Calculations on a polar tetragonal (P4mm) PbTiO3(001) slab between the (001) faces of two short-circuited platinum electrodes (9 cation planes thick, ending in TiO2, fcc Pt strained to fit the film, abrupt single-domain model) with TASK on r2SCAN+rVV10 geometries (remark: the same calculation in r2SCAN+rVV10 missed its lab check; the film is so thin that its interfaces distort its middle; a band edge is near the Fermi level in r2SCAN+rVV10, so carriers may spill into the film; includes any change in the interface's bonding) yield a change in the electron barrier on polarization switching (pointing away from the electrode minus toward it) of 0.70 eV. With PBEsol on r2SCAN+rVV10 geometries, we obtain for a Pca2_1 Hf0.5Zr0.5O2(111) ferroelectric capacitor with N-terminated VN(111) electrodes under short-circuit boundary conditions (6 cation planes thick, ordered alloy, rock-salt VN strained to fit the film, abrupt single-domain model, polarization counted from cubic fluorite) (remark: the same calculation in r2SCAN+rVV10 missed its lab check; the electrode is strained by up to 6.9%; an electrode reconstructed; includes any change in the interface's bonding) a change in the electron barrier on polarization switching (pointing away from the electrode minus toward it) of 0.11 eV. With PBEsol on r2SCAN+rVV10 geometries, we obtain for a shorted capacitor of polar (Pca21) Hf0.5Zr0.5O2 (001) between W(110) electrodes (8 cation planes thick, ordered alloy, bcc W strained to fit the film, abrupt single-domain model, polarization counted from cubic fluorite, with W in place of all the outermost cations and 1 O added for each outermost cation at its top interface, at the top electrode) (remark: the same calculation in r2SCAN+rVV10 missed its lab check; includes any change in the interface's bonding) a change in the electron barrier on polarization switching (pointing away from the electrode minus toward it) of 0.83 eV. Calculations on a polar Pca2_1 ZrO2(001) slab between the N faces of two MoN(0001) electrodes shorted together (8 cation planes thick, NiAs-type MoN strained to fit the film, abrupt single-domain model, polarization counted from cubic fluorite) with PBEsol on r2SCAN+rVV10 geometries (remark: the same calculation in r2SCAN+rVV10 missed its lab check; the electrode is strained by up to 7.6%; an electrode reconstructed; includes any change in the interface's bonding) yield a change in the electron barrier on polarization switching (pointing away from the electrode minus toward it) of -1.35 eV. With LDA on r2SCAN+rVV10 geometries, we obtain for the short-circuited Mo(110)/Pca2_1-Hf0.5Zr0.5O2(001)/Mo(110) heterostructure (8 cation planes thick, ordered alloy, bcc Mo strained to fit the film, abrupt single-domain model, polarization counted from cubic fluorite, with 1/6 O added for each outermost cation at its top interface, at the top electrode) (remark: the same calculation in r2SCAN+rVV10 missed its lab check; includes any change in the interface's bonding) a change in the electron barrier on polarization switching (pointing away from the electrode minus toward it) of -0.08 eV. With RPBE on r2SCAN+rVV10 geometries, we obtain for a shorted capacitor of wurtzite GaN (0001) between Ni(111) electrodes (8 cation planes thick, fcc Ni strained to fit the film, abrupt single-domain model) (remark: the same calculation in r2SCAN+rVV10 missed its lab check; includes any change in the interface's bonding) a change in the electron barrier on polarization switching (pointing away from the electrode minus toward it) of -0.51 eV. With TASK on r2SCAN+rVV10 geometries, we obtain for a polar tetragonal (P4mm) BaTiO3(001) slab between the (001) faces of two short-circuited platinum electrodes (17 cation planes thick, ending in TiO2, at -1% biaxial strain, fcc Pt strained to fit the film, abrupt single-domain model) (remark: the same calculation in r2SCAN+rVV10 missed its lab check; sensitive to the k-mesh; carriers spilled into the film in r2SCAN+rVV10, so barriers and fields reflect a pinned band edge, not the interface; includes any change in the interface's bonding) a change in the electron barrier on polarization switching (pointing away from the electrode minus toward it) of 0.92 eV. With PBEsol with a finer k-mesh on r2SCAN+rVV10 geometries, we obtain for a polar tetragonal (P4mm) PbZr0.5Ti0.5O3(001) slab between the (001) faces of two short-circuited silver electrodes (17 cation planes thick, ending in PbO, ordered alloy, fcc Ag strained to fit the film, single domain) (remark: the same calculation in r2SCAN+rVV10 missed its lab check; an interface reacted; includes any change in the interface's bonding) a change in the electron barrier on polarization switching (pointing away from the electrode minus toward it) of 0.36 eV. With PBEsol with a finer k-mesh on r2SCAN+rVV10 geometries, we obtain for a shorted capacitor of polar (Pca21) HfO2 (001) between Mo(110) electrodes (8 cation planes thick, bcc Mo strained to fit the film, abrupt single-domain model, polarization counted from cubic fluorite) (remark: the same calculation in r2SCAN+rVV10 missed its lab check; includes any change in the interface's bonding) a change in the electron barrier on polarization switching (pointing away from the electrode minus toward it) of -0.24 eV. With PBEsol with a finer k-mesh on r2SCAN+rVV10 geometries, we obtain for the short-circuited Ru(0001)/Pca2_1-Hf0.5Zr0.5O2(111)/Ru(0001) heterostructure (6 cation planes thick, ordered alloy, hcp Ru strained to fit the film, abrupt single-domain model, polarization counted from cubic fluorite, with 1/2 O added for each outermost cation at its top interface, at the bottom electrode) (remark: the same calculation in r2SCAN+rVV10 missed its lab check; includes any change in the interface's bonding) a change in the electron barrier on polarization switching (pointing away from the electrode minus toward it) of -0.14 eV. With TASK on r2SCAN+rVV10 geometries, we obtain for a wurtzite AlN (0001) film sandwiched between short-circuited NbO2-terminated SrNbO3(001) electrodes (8 cation planes thick, cubic perovskite SrNbO3 strained to fit the film, abrupt single-domain model) (remark: the same calculation in r2SCAN+rVV10 missed its lab check; the electrode is strained by up to 5.7%; an electrode reconstructed; includes any change in the interface's bonding) a change in the electron barrier on polarization switching (pointing away from the electrode minus toward it) of 0.48 eV. With TASK on r2SCAN+rVV10 geometries, we obtain for a P4mm PbTiO3(001) slab between two SrO-terminated SrNbO3(001) electrodes held at the same potential (17 cation planes thick, ending in TiO2, cubic perovskite SrNbO3 strained to fit the film, abrupt single-domain model) (remark: the same calculation in r2SCAN+rVV10 missed its lab check; sensitive to the k-mesh; carriers spilled into the film in r2SCAN+rVV10, so barriers and fields reflect a pinned band edge, not the interface; includes any change in the interface's bonding) a change in the electron barrier on polarization switching (pointing away from the electrode minus toward it) of 0.49 eV. Calculations on the short-circuited Zr(0001)/Pca2_1-ZrO2(001)/Zr(0001) heterostructure (8 cation planes thick, hcp Zr strained to fit the film, abrupt single-domain model, polarization counted from cubic fluorite) with RPBE on r2SCAN+rVV10 geometries (remark: the same calculation in r2SCAN+rVV10 missed its lab check; the electrode is strained by up to 6.2%; an electrode reconstructed; includes any change in the interface's bonding) yield a change in the electron barrier on polarization switching (pointing away from the electrode minus toward it) of -0.19 eV. Calculations on a short-circuited metal-ferroelectric-metal capacitor with (001)-oriented Pca21 ZrO2 and RuAl(110) electrodes (8 cation planes thick, CsCl-type RuAl strained to fit the film, abrupt single-domain model, polarization counted from cubic fluorite) with RPBE on r2SCAN+rVV10 geometries (remark: the same calculation in r2SCAN+rVV10 missed its lab check; includes any change in the interface's bonding) yield a change in the electron barrier on polarization switching (pointing away from the electrode minus toward it) of -0.18 eV. With TASK on r2SCAN+rVV10 geometries, we obtain for a polar tetragonal (P4mm) PbTiO3(001) slab between the (001) faces of two short-circuited silver electrodes (17 cation planes thick, ending in TiO2, fcc Ag strained to fit the film, abrupt single-domain model) (remark: the same calculation in r2SCAN+rVV10 missed its lab check; the electrode is strained by up to 5.0%; carriers spilled into the film in r2SCAN+rVV10, so barriers and fields reflect a pinned band edge, not the interface; includes any change in the interface's bonding) a change in the electron barrier on polarization switching (pointing away from the electrode minus toward it) of 1.32 eV. With PBEsol on r2SCAN+rVV10 geometries, we obtain for a wurtzite-phase Al0.67Sc0.33N(0001) layer between two platinum (111) contacts held at the same potential (12 cation planes thick, ordered alloy with zigzag chains of the rarer cation, fcc Pt strained to fit the film, abrupt single-domain model) (remark: the same calculation in r2SCAN+rVV10 missed its lab check; includes any change in the interface's bonding) a change in the electron barrier on polarization switching (pointing away from the electrode minus toward it) of -0.31 eV. Calculations on a polar Pca2_1 Hf0.5Zr0.5O2(001) slab between the Zr faces of two ZrB2(0001) electrodes shorted together (8 cation planes thick, ordered alloy, AlB2-type ZrB2 strained to fit the film, abrupt single-domain model, polarization counted from cubic fluorite) with spin-polarized r2SCAN+rVV10 on geometries relaxed without spin (remark: the same calculation in r2SCAN+rVV10 missed its lab check; includes any change in the interface's bonding) yield a change in the electron barrier on polarization switching (pointing away from the electrode minus toward it) of 0.41 eV. Calculations on a hexagonal wurtzite Al0.67Sc0.33N(0001) slab between the Ti-terminated (111) surfaces of two TiN electrodes shorted together (12 cation planes thick, ordered alloy with zigzag chains of the rarer cation, rock-salt TiN strained to fit the film, abrupt single-domain model) with TASK on r2SCAN+rVV10 geometries (remark: the same calculation in r2SCAN+rVV10 missed its lab check; the electrode is strained by up to 5.6%; includes any change in the interface's bonding) yield a change in the electron barrier on polarization switching (pointing away from the electrode minus toward it) of -1.17 eV. With r2SCAN+rVV10, we obtain for a shorted capacitor of wurtzite AlN (0001) between Ti-ended TiN(111) electrodes (16 cation planes thick, rock-salt TiN strained to fit the film, abrupt single-domain model) (remark: this method missed its lab check; sensitive to spin; includes any change in the interface's bonding) a change in the electron barrier on polarization switching (pointing away from the electrode minus toward it) of -0.38 eV, a change in the electron barrier on polarization switching (pointing away from the electrode minus toward it, scaled to a thick film) of -0.38 eV and an effective screening length of -0.012 Å. Calculations on a P4mm PbTiO3(001) slab between two SrO-terminated SrRuO3(001) electrodes held at the same potential (17 cation planes thick, ending in TiO2, cubic perovskite SrRuO3 strained to fit the film, abrupt single-domain model, with Zr in place of all the outermost cations at its top interface, at the top electrode) with TASK on r2SCAN+rVV10 geometries (remark: the same calculation in r2SCAN+rVV10 missed its lab check; sensitive to spin; a band edge is near the Fermi level in r2SCAN+rVV10, so carriers may spill into the film; carriers spilled into the film in r2SCAN+rVV10, so barriers and fields reflect a pinned band edge, not the interface; includes any change in the interface's bonding) yield a change in the electron barrier on polarization switching (pointing away from the electrode minus toward it) of 0.80 eV. Calculations on a P4mm KNbO3(001) slab between two MoO2-terminated SrMoO3(001) electrodes held at the same potential (17 cation planes thick, ending in KO, cubic perovskite SrMoO3 strained to fit the film, abrupt single-domain model) with spin-polarized r2SCAN+rVV10 on geometries relaxed without spin (remark: the same calculation in r2SCAN+rVV10 missed its lab check; sensitive to the k-mesh; carriers spilled into the film in r2SCAN+rVV10, so barriers and fields reflect a pinned band edge, not the interface; includes any change in the interface's bonding) yield a change in the electron barrier on polarization switching (pointing away from the electrode minus toward it) of 0.51 eV. With PBEsol on r2SCAN+rVV10 geometries, we obtain for a polar Pca2_1 HfO2(001) slab between the O faces of two IrO2(100) electrodes shorted together (8 cation planes thick, rutile IrO2 strained to fit the film, abrupt single-domain model, polarization counted from cubic fluorite) (remark: the same calculation in r2SCAN+rVV10 missed its lab check; the electrode is strained by up to 5.1%; includes any change in the interface's bonding) a change in the electron barrier on polarization switching (pointing away from the electrode minus toward it) of 1.79 eV. With PBEsol with a finer k-mesh on r2SCAN+rVV10 geometries, we obtain for a shorted capacitor of tetragonal (P4mm) PbTiO3 (001) between Ni-ended NiAl(001) electrodes (17 cation planes thick, ending in TiO2, CsCl-type NiAl strained to fit the film, abrupt single-domain model) (remark: the same calculation in r2SCAN+rVV10 missed its lab check; carriers spilled into the film in r2SCAN+rVV10, so barriers and fields reflect a pinned band edge, not the interface; includes any change in the interface's bonding) a change in the electron barrier on polarization switching (pointing away from the electrode minus toward it) of 0.98 eV. Calculations on a polar tetragonal (P4mm) PbTiO3(001) slab between the (001) faces of two short-circuited palladium electrodes (17 cation planes thick, ending in PbO, fcc Pd strained to fit the film, abrupt single-domain model) with r2SCAN+rVV10 (remark: this method missed its lab check; includes any change in the interface's bonding) yield a change in the electron barrier on polarization switching (pointing away from the electrode minus toward it) of 0.79 eV, a change in the electron barrier on polarization switching (pointing away from the electrode minus toward it, scaled to a thick film) of 0.90 eV and an effective screening length of 0.043 Å.